Simulation summary

Si6ON7 (space group #6), close dopant pair | PET-OMat-S+D3(BJ) (machine-learned potential) | pair interaction energy E_int (negative values indicate attraction): 0.855 eV
W4PS5Se2 (space group Cm), middle pair | GFN1-xTB (tight binding) | pair interaction energy E_int (negative values indicate attraction): -0.293 eV
B9GeAl2Sb12 (space group P3m1), middle pair | PBE+D3(BJ) (remark: doubtful: it includes the strain energy of another functional's geometry) | pair interaction energy E_int (negative values indicate attraction): -1.121 eV
Sc9Al9S2N16 (space group #143), close dopant pair | MACE-MPA-0 (machine-learned potential) (remark: doubtful) | pair interaction energy E_int (negative values indicate attraction): -0.170 eV